Computed values

## reaction NO* → N* + O* on Ni/Si-terminated NiSi(010) (axes b < a < c)
harmonic transition-state theory on r2SCAN+rVV10//rev-vdW-DF2 results
remark: the same calculation in rev-vdW-DF2 missed its lab check on barriers
log10(k_1/s⁻¹), forward step, T = 200 °C: 11.1
log10(k_1/s⁻¹), forward step, T = 300 °C: 11.5
log10(k_1/s⁻¹), forward step, T = 400 °C: 11.8
lg(k_rev/s⁻¹) at 300 °C, site-normalised, unit coverages: -16.9

## aqueous-phase deprotonation step [In(C6H5O7)(H2O)3] → [In(C6H5O7)(OH)(H2O)2]⁻ + H⁺, ligand, in any protonation state: citrate
ωB97M-V/C-PCM//B3LYP-D4 with no outer waters and a literature proton hydration energy results
remark: the same calculation in ωB97M-V/SMD missed its lab check
pK_a at 25 °C: 1.6

## TiTaN2 [I4_1/amd], aluminum substituting for tantalum, an ordered alloy
optB86b-vdW on r2SCAN geometries results
remark: not checked against measurements
E_sol(Al), μ_Al = E_bulk(Al), μ_Ta = E_bulk(Ta): 0.01 eV

## amorphous InGaZnO4 with a low mass density of 5.24 g cm⁻³, O atom (bonded to 1 Ga and 2 Zn; 3.27 Å from the defect) at interstitial H (charge -1; as H on metal; nearest metals Ga at 1.5 Å, Ga at 2.8 Å, Zn at 3.0 Å, Ga at 3.1 Å and Zn at 3.7 Å)
r2SCAN results
remark: such values missed their lab check; a learned potential made the glass; usually not the lowest form at this charge
oxygen-17 quadrupolar coupling C_Q: 4.75 MHz
η_Q: 0.42

## freestanding HfO2 membrane with (001) faces and 6 cation layers, derived from the tetragonal P42/nmc polymorph, indexed on a 3.6 × 3.6 × 5.2 Å cell, 2×1 cell, bare
r2SCAN+rVV10 results
remark: not checked against measurements; it may have no barrier to the lower form; only metastable
mean cation–anion bond length in cation layer 1 (numbered from the surface, average of the two faces): 2.034 Å
mean cation–anion bond length in cation layer 2 (numbered from the surface, average of the two faces): 2.096 Å
mean cation–anion bond length in cation layer 3 (numbered from the surface, average of the two faces): 2.122 Å

## an extra Cu atom in porous organosilicate glass (SiCOH) with two methyl groups to three Si, mean over cells' lowest sites
HSE06 on r2SCAN geometries results
remark: not checked against measurements; the glass is a bond-switching model
(2+/+) charge transition level above the VBM: 0.40 eV
(+/-) charge transition level above the VBM: 4.89 eV

## decomposition of adsorbed CH3OH to adsorbed CH3 and adsorbed OH on the Mo(321) surface
harmonic transition-state theory on optB88-vdW//rev-vdW-DF2 results
remark: the same calculation in rev-vdW-DF2 missed its lab check on barriers
log10(k_1/s⁻¹), forward step, T = 200 °C: 7.0
log10(k_1/s⁻¹), forward step, T = 300 °C: 8.2
log10(k_1/s⁻¹), forward step, T = 400 °C: 9.1
lg(k_rev/s⁻¹) at 300 °C, site-normalised, unit coverages: -12.9
log10 of the reaction probability per gas-surface collision at 300 °C: -0.1

## β-Si3N4 [P63/m], As on Si's site, net spin 0 μB at charge +1 and 1 μB at charge 0
HISS results
remark: one charge is never the lowest (negative U); such values missed their lab check
photon energy of vertical emission on electron capture at charge +1, if radiative: 0.72 eV
vertical optical ionization energy, electron to the conduction band, initial charge state 0: 4.06 eV
vertical emission energy for radiative hole capture at charge state 0: 2.57 eV
vertical excitation energy from the VBM to the defect level, initial charge state +1: 5.91 eV